1. rutile SnO$_{2}$ in P4$_{2}$/mnm, Fe substitutional on Sn, charge -1, spin 5/2, about D2h symmetry, nucleus: Sn with 6 O at 2.03 to 2.08 Å, 3.69 Å from the atom with the most spin, mean of 8 alike: PBEsol on HSE06 geometries (remark: the isotropic part lacks core polarization) isotropic ¹¹⁹Sn hyperfine coupling constant A$_{iso}$ -32.4 MHz, axial hyperfine parameter b(¹¹⁹Sn) in A∥ = a + 2b -1.35 MHz